DFT results

Within DFT-HSE06, a substitutional Hf impurity at the Zr site in Zr4RhGe in I422 (1 in every 16 substituted) is found to have a density of states within about 0.4 eV of the Fermi energy of 0.737 states/eV per atom.
Within MVS, a neutral Mo-site vacancy in MoCuAl4 in I4/mmm (24 atoms/cell) is found to have a density of states within about 0.4 eV of the Fermi energy of 0.308 states/eV per atom.
A neutral Ag vacancy in Mg4Ag3 in R-3 (28-atom cell) was studied in DFT-HSE06 (remark: doubtful), where its density of states within about 0.4 eV of the Fermi energy equals 0.293 states/eV per atom.
Within DFT-r2SCAN, Ge substituting for In in Co4InSe8 in F-43m (1 in 4) is found to have a density of states within about 0.4 eV of the Fermi energy of 0.497 states/eV per atom.
Within DFT (LDA), Sc5Ga2Te in Fmmm is found to have a density of states within about 0.4 eV of the Fermi energy of 1.251 states/eV per atom.
Within SCAN+rVV10, a substitutional vanadium impurity at the Ta site (site 2 of 2) in 4Hb-tantalum(IV) selenide (with 6.25% vanadium) is found to have a density of states within about 0.4 eV of the Fermi energy of 0.450 states/eV per atom, a near-EF spin polarization of 1.76 % and a maximum local spin moment of 1.752 μ_B.
A substitutional Mo dopant in fcc copper (1 in every 27 substituted) was studied in DFT-PBEsol, where its density of states within about 0.4 eV of the Fermi energy equals 0.497 states/eV per atom, its near-EF spin polarization equals 0.02 % and its maximum local spin moment equals 0.470 μ_B.
Within DFT-r2SCAN, Ba3RuSb2O6 in P-3m1 is found to have a density of states within about 0.4 eV of the Fermi energy of 0.305 states/eV per atom.
A substitutional Hf impurity at the Ti site (site 2 of 2) in Ti3NbGe8 in C222 (1 in every 6 substituted) was studied in DFT-r2SCAN, where its density of states within about 0.4 eV of the Fermi energy equals 0.306 states/eV per atom.
Within HISS, a substitutional As impurity at the S site (site 4 of 4) in TaW3S8 in Imm2 (1 in every 16 substituted) is found to have a density of states within about 0.4 eV of the Fermi energy of 0.174 states/eV per atom.
Within SCAN, NbMo6 in C2/m is found to have a density of states within about 0.4 eV of the Fermi energy of 0.514 states/eV per atom.
Ca6Sc2N2BiSb3 in C2 was studied in DFT-PBEsol, where its density of states within about 0.4 eV of the Fermi energy equals 0.079 states/eV per atom and its energy relative to the composition-weighted average of Ca3ScNSb2 and Ca3ScNBi2 in their Immm forms equals 0.843 meV atom⁻¹.
Within BLYP, a substitutional Hg impurity at the Zn site in Sr2PtZn in Amm2 (1 in every 6 substituted) is found to have a density of states within about 0.4 eV of the Fermi energy of 0.531 states/eV per atom.
Within DFT-r2SCAN, a neutral Pt vacancy (site 1 of 4) in Fe2Pt9Zn in P4/mmm (48-atom cell) is found to have a density of states within about 0.4 eV of the Fermi energy of 0.681 states/eV per atom, a near-EF spin polarization of -6.42 %, a M_tot per cell of 37.4 μ_B and a maximum local spin moment of 3.578 μ_B.
Within HISS, NbMo2Se2Te4 in P3m1 is found to have a density of states within about 0.4 eV of the Fermi energy of 0.393 states/eV per atom.
Within r2SCAN+SOC, a substitutional Sn impurity at the Si site in CaZnSi in P6_3/mmc (with 12.5% tin) is found to have a density of states within about 0.4 eV of the Fermi energy of 0.253 states/eV per atom.
Within DFT-r2SCAN, Ga8SiGe3O4 in C2 is found to have a density of states within about 0.4 eV of the Fermi energy of 0.097 states/eV per atom and an energy relative to the composition-weighted average of Ga2SiO and Ga2GeO in their I-42d forms of 0.265 meV atom⁻¹.
Within r2SCAN+SOC, a neutral Ti-on-Ta antisite in Ti2TaSn in P4_2/mmc (32 atoms/cell) is found to have a density of states within about 0.4 eV of the Fermi energy of 1.321 states/eV per atom.
Within PBEsol+SOC, a substitutional Cl impurity at the P site (next to 4 Hf and 2 Sc) in Sc3Hf5P8 in R-3m (with 12.5% chlorine) is found to have a density of states within about 0.4 eV of the Fermi energy of 0.334 states/eV per atom.
Within DFT-HSE06, RuRh2Pt in I-4m2 is found to have a density of states within about 0.4 eV of the Fermi energy of 0.897 states/eV per atom.
ScAuIn in P-62m was studied in BEEF-vdW, where its density of states within about 0.4 eV of the Fermi energy equals 0.465 states/eV per atom.
Within HISS, a neutral Nb interstitial in Nb4InGaC2 in P-6m2 (32-atom cell) is found to have a density of states within about 0.4 eV of the Fermi energy of 0.301 states/eV per atom.
A neutral Ga-on-Sb antisite (next to 4 In) in In4Ga2As3Sb3 in Pm (24 atoms/cell) was studied in OFR2, where its density of states within about 0.4 eV of the Fermi energy equals 0.173 states/eV per atom.
A neutral Hf-site vacancy (site 1 of 2) in Hf4GaC2Se in P-6m2 (32 atoms/cell) was studied in GAM, where its density of states within about 0.4 eV of the Fermi energy equals 0.306 states/eV per atom.